DFT results

Bis(2,4-dimethylpentadienyl)ruthenium adsorbed on clean (0001) surface of ruthenium (supercell area of 1.01 nm²) was studied in rev-vdW-DF2//r²SCAN+rVV10 (remark: this method missed its lab check on desorption; crowded by its periodic images; the adsorbed molecule has a nearly broken bond), where its adsorption energy for molecular (undissociated) adsorption, negative if favorable equals -3.01 eV. CH₃CHCHC adsorbed on Si-terminated t-WSi₂(112) was studied in rev-vdW-DF2, where its net Bader charge of the adsorbate equals -2.19 e, its ΔΦ_ads at an area of 1.24 nm² per adsorbate equals -0.34 eV and its highest unscaled harmonic adsorbate frequency ω_max equals 3008 cm⁻¹. the gas-phase ion-pair formation e⁻ + ZnMe(O2CH) → ZnMe⁺ + O2CH⁻ + e⁻ was studied in ωB97M-V//ωB97X-D3(BJ) (remark: not checked against measurements), where its minimum energy thermochemically required for the reaction at 0 K equals 8.43 eV. Within transition-state theory on HSE06-D3(BJ)//r²SCAN+rVV10, the reaction N-H* + AlMe2(OiPr) → N-AlMe(OiPr)* + CH4 (first ligand exchange) on Si(100)-2×1 slab with one NH₂ on every dimer atom on one side of the row and one H on every dimer atom on the other (simulation cell of area 1.18 nm²) (remark: r2SCAN+rVV10 missed its lab check on barriers) is found to have a decadic logarithm of the unimolecular rate constant (s⁻¹) for reaction of the adsorbed complex at 100 °C of -1.5, a decadic logarithm of the unimolecular rate constant (s⁻¹) for reaction of the adsorbed complex at 200 °C of 1.5, a decadic logarithm of the unimolecular rate constant (s⁻¹) for reaction of the adsorbed complex at 300 °C of 3.5 and a decadic logarithm of the unimolecular rate constant (s⁻¹) for reaction of the adsorbed complex at 400 °C of 4.9. Acetylacetone (enol) adsorbed on AlN(0001), with NH2 on three in four of the top Al atoms and NH3 on the rest (1.00 nm² cell, gas at 10 Pa) was studied in transition-state theory on optB88-vdW//r²SCAN+rVV10 (remark: not checked against measurements; the polar slab has an unscreened field), where its base-10 logarithm of the equilibrium fractional coverage of the intact adsorbate at 250 °C, without reactions equals -6.6. C on As's site in zinc-blende GaAs (space group F-43m) (charge -1, atom: Ga with 1 C at 2.05 Å and 3 As at 2.52 Å, 2.0 Å from the defect) was studied in HSE06 ΔSCF on r²SCAN geometries (remark: such values missed their lab check, which had only other elements; one k-point can split like atoms by about 0.3 eV), where its Ga 2p core-level shift relative to the perfect crystal equals -0.32 eV. Within r2SCAN, F_O in amorphous In-Ga-Zn-O (In:Ga:Zn = 5:1:3) (parent site O, CN = 4: Zn 2.10 Å, In 2.10 Å, In 2.12 Å, In 2.33 Å, Fermi level: CBM, references: ½F₂, ½O₂) (remark: a learned potential made the glass; not checked against measurements; one site in one model; in a larger cell the conduction band may take its electrons; the ion has left its site, so it's more like an interstitial near a neutral vacancy) is found to have an E_f (q = -1) of 0.72 eV. Within DD-r²SCAN, a C–N defect pair (C_{O}–N_{O}) in monoclinic ZrO₂ (space group P2₁/c) (lowest formation energy configuration for each q) (remark: not checked against measurements) is found to have a lowest eigenvalue of the elastic dipole tensor in charge state +3, with the Fermi level at the VBM (positive for lattice expansion) of -0.3 eV, a second-largest principal value of the elastic dipole tensor Pij at q = +3 with the Fermi level at the valence band edge (positive sign for expansion) of 6.0 eV and an elastic dipole tensor, max. principal value (q = +3, EF at VBM, > 0 for expansion) of 12.6 eV. A Ga atom (bonded to 4 O; to 5 O without the defect; 2.29 Å from the defect) at an O vacancy (charge +2; the missing O was bonded to 1 In, 1 Ga and 1 Zn; nearest metals Zn at 2.0 Å, Ga at 2.3 Å, In at 2.5 Å, Ga at 3.1 Å and Ga at 3.3 Å) in amorphous InGaZnO4 was studied in LAK on r²SCAN geometries (remark: such values missed their lab check; a learned potential made the glass), where its ⁷¹Ga quadrupole coupling C_Q (eQV_zz/h) equals 11.0 MHz. Within optB88-vdW//rev-vdW-DF2, the dissociation of adsorbed SiHCl₃ into adsorbed SiCl₃ and H on Mo/Si-terminated tetragonal MoSi₂(110) (remark: not checked against measurements) is found to have a reaction energy E_rxn, non-interacting separate adsorbates of 0.01 eV. Within RPBE on rescaled r²SCAN geometries, the substitutional-interstitial W-H pair (W on the Cu site) in Cu (space group Fm3̄m) (supercell of 108 sites, pair distance 4.04 Å, 1 shared host neighbour, H with 6 neighbouring Cu) (remark: not checked against measurements) is found to have a binding energy (positive for attraction) of 0.062 eV. Within r²SCAN-D4//ωB97X-D3(BJ), dissociative ionization of gaseous RhCl₃ into RhCl₂ + Cl⁺ + 2 e⁻ by electron impact (remark: not checked against measurements; a ground state's spin is unsure) is found to have a minimum energy thermochemically required for the reaction at 0 K of 15.34 eV. TiCl4 adsorbed on chlorinated monoclinic HfO2(-111), with 2.3 terminal Cl and 6.9 bridging Cl per nm² (coverage 0.76 per nm², intact) was studied in RPA@PBEsol//r²SCAN+rVV10 (remark: not checked against measurements), where its binding energy to the surface (negative if bound) equals -0.34 eV. Within LDA, tetragonal HfO₂ in P42/nmc with Zr on 25% of cation sites, dopants filling adjacent cation planes in sequence, normal to b of the polar phase (unstrained Hf₂₄Zr₈O₆₄ supercell) is found to have a min(apc, bpc, cpc) of 5.010 Å, a bpc (apc ≤ bpc ≤ cpc) of 5.011 Å and a longest pseudocubic axis of 5.104 Å. gaseous CHF2O (name: difluoromethoxy radical) was studied in ωB97X-D3(BJ), where its r(C–F) equals 1.354 Å, its C–H separation equals 1.109 Å and its C–O separation equals 1.331 Å. An O atom (neighbours In at 2.13 Å (which has 5 O), In at 2.22 Å (5 O), In at 2.25 Å (5 O), In at 2.31 Å (6 O); 2.76 Å from the defect) at an O vacancy (charge +2; the missing O was bonded to 3 In; nearest metals In at 2.2 Å, In at 2.2 Å, In at 2.8 Å, In at 3.3 Å and In at 3.6 Å) in amorphous In-Zn oxide (In:Zn = 2:1) was studied in r2SCAN (remark: such values missed their lab check; a learned potential made the glass; includes a lasting rearrangement of the glass), where its nuclear quadrupole coupling constant C_Q of ¹⁷O equals 2.77 MHz and its electric field gradient asymmetry parameter equals 0.77. Within r²SCAN-D4//ωB97X-D3(BJ), the polar dissociation of an isolated GaHCl₂ molecule to GaHCl⁺ and Cl⁻ by electron impact (remark: not checked against measurements) is found to have a minimum energy thermochemically required for the reaction at 0 K of 8.39 eV. Within CCSD(T)//ωB97X-D3(BJ), the polar dissociation of an isolated AlI₂ molecule to AlI⁺ and I⁻ by electron impact (remark: not checked against measurements) is found to have a minimum energy thermochemically required for the reaction at 0 K of 7.37 eV. Within scalar-relativistic Hartree-Fock, a pair of neutral F and W atoms in vacuum (lowest-lying state found, central collision (b = 0), energy in the centre-of-mass frame) (remark: not checked against measurements; lacks spin-orbit coupling, which matters here) is found to have a classical turning point at 1 eV of 1.502 Å, a classical turning point at 3 eV of 1.446 Å, a classical turning point at 10 eV of 1.316 Å, a classical turning point at 30 eV of 1.130 Å and a classical turning point at 100 eV of 0.898 Å. Within r2SCAN, a Zn atom (neighbours O at 1.91, 1.92 and 1.95 Å; nearest metal Zn at 2.69 Å; 2.02 Å from the defect) at an O vacancy (charge +1; the missing O was bonded to 1 In and 4 Zn; nearest metals Zn at 2.0 Å, Zn at 2.0 Å, Zn at 2.0 Å, In at 2.5 Å and Zn at 2.7 Å) in amorphous In-Zn oxide (In:Zn = 1:5) (remark: a learned potential made the glass; it may ionize in a larger cell; this form is never the stable one in HSE06) is found to have an integrated s spin density within the atom's PAW sphere of 0.024 electrons, a p spin population ρp inside the atom's PAW sphere of 0.033 electrons and a d contribution to the atomic spin moment inside the PAW sphere of 0.009 electrons. Within r²SCAN+rVV10//rev-vdW-DF2, SiHI on Si-terminated TaSi₂(101̄2) (remark: the same calculation in rev-vdW-DF2 missed its lab check) is found to have an energy of formation from SiH₄(g), HI(g) and H₂(g) of -1.80 eV. the gas-phase reaction Pd(MeCp)2 → Pd(MeCp) + MeCp was studied in a collision-limit estimate on CCSD(T)//PBE0-D3(BJ) (remark: not checked against measurements; a ground state's spin is unsure), where its log₁₀ of the upper-bound high-pressure-limit rate coefficient in s⁻¹ at 200 °C equals -8.4, its log₁₀ of the upper-bound high-pressure-limit rate coefficient in s⁻¹ at 300 °C equals -3.4 and its log₁₀ of the upper-bound high-pressure-limit rate coefficient in s⁻¹ at 400 °C equals 0.1. Within r²SCAN+rVV10, HF on F-terminated TiN(111), with a full F layer occupying the next N layer's sites (molecular adsorbate, areal density 1.08 nm⁻²) (remark: not checked against measurements; an idealized termination) is found to have a binding energy to the surface (negative if bound) of -0.16 eV. Within PBE0-D3(BJ), gaseous AlCl2(OH) is found to have an Al-Cl bond length (central atom to ligand) of 2.069 Å, an Al-O bond length (central atom to ligand) of 1.676 Å, an IAO charge on the central Al of 1.22 e and a net Bader charge on the Al center of 2.45 e.